Simulation summary

[r2SCAN] Nb2NiC (P63/mmc): magnetic moment per atom = 0.00 Bohr magnetons per atom
[r2SCAN+rVV10] Rb3InS3 (C2/m): magnetic moment per atom = 0.00 Bohr magnetons per atom
[r2SCAN] Ti2RuOs4Ge3 (R-3m): magnetic moment per atom = 0.00 Bohr magnetons per atom
[r2SCAN+rVV10] KInSn2S6 (C2/m): magnetic moment per atom = 0.00 Bohr magnetons per atom
[r2SCAN+rVV10] Li9Rh4Cd2In5 (R3m): magnetic moment per atom = 0.00 Bohr magnetons per atom
[r2SCAN] cubic tricesium antimonide: magnetic moment per atom = 0.00 Bohr magnetons per atom
[r2SCAN] Na6MnTe4 (P63mc): magnetic moment per atom = 0.00 Bohr magnetons per atom
[r2SCAN] LiYSi (P63/mmc): magnetic moment per atom = 0.00 Bohr magnetons per atom
[r2SCAN] NaLiSiF6 (P321): magnetic moment per atom = 0.00 Bohr magnetons per atom
[r2SCAN+U] BaCoSi2O6 (C2/c) (remark: the magnetic order is undecided): magnetic moment per atom = 0.00 Bohr magnetons per atom
[r2SCAN] ScPd2Zn (Fm-3m): magnetic moment per atom = 0.00 Bohr magnetons per atom
[r2SCAN+U] Ba2MnSiO6 (P21): magnetic moment per atom = 0.00 Bohr magnetons per atom
[r2SCAN+rVV10] CaSiO2(OH)2 (Fdd2): magnetic moment per atom = 0.00 Bohr magnetons per atom
[PBE] Mg2In6Bi (P-31m): magnetic moment per atom = 0.00 Bohr magnetons per atom
[PBE] L10-ordered MnGa: magnetic moment per atom = 1.25 Bohr magnetons per atom
[r2SCAN] Rb17Gd5O16 (Cm) (remark: the magnetic order is undecided): magnetic moment per atom = 0.18 Bohr magnetons per atom
[r2SCAN] CsFeOSe (P41): magnetic moment per atom = 0.00 Bohr magnetons per atom
[r2SCAN+U] CaFe2O4 (R-3): magnetic moment per atom = 0.00 Bohr magnetons per atom
[r2SCAN+U] La3Mn2As2F7 (Amm2): magnetic moment per atom = 0.00 Bohr magnetons per atom
[r2SCAN] NaTaSe2 (P63/mmc): magnetic moment per atom = 0.00 Bohr magnetons per atom
[r2SCAN] Fe7NiRh (P1): magnetic moment per atom = 2.38 Bohr magnetons per atom
[r2SCAN+rVV10] LiZrPdTl (F-43m): magnetic moment per atom = 0.00 Bohr magnetons per atom
[PBE] LiCrVF6 (R3): magnetic moment per atom = 0.67 Bohr magnetons per atom
[PBE0] cubic magnesium dioxide: magnetic moment per atom = 0.00 Bohr magnetons per atom
[r2SCAN+rVV10] lead monoselenide (R-3): magnetic moment per atom = 0.00 Bohr magnetons per atom
[r2SCAN] LaFeNi4 (P6/mmm): magnetic moment per atom = 0.70 Bohr magnetons per atom
[r2SCANh] silver hexathiohypodiphosphate (C2/m): magnetic moment per atom = 0.00 Bohr magnetons per atom
[r2SCAN] Ba2La2Cu2ZnSiO10 (Fmm2): magnetic moment per atom = 0.00 Bohr magnetons per atom
[r2SCAN] ZrPd2Si2 (I4/mmm): magnetic moment per atom = 0.00 Bohr magnetons per atom
[PBE] Li3Tl (Fm-3m): magnetic moment per atom = 0.00 Bohr magnetons per atom
[r2SCAN] Ce2Mn9Al8 (R-3m): magnetic moment per atom = 0.53 Bohr magnetons per atom
[r2SCAN+rVV10] SnBr2F2 (I4/mmm): magnetic moment per atom = 0.00 Bohr magnetons per atom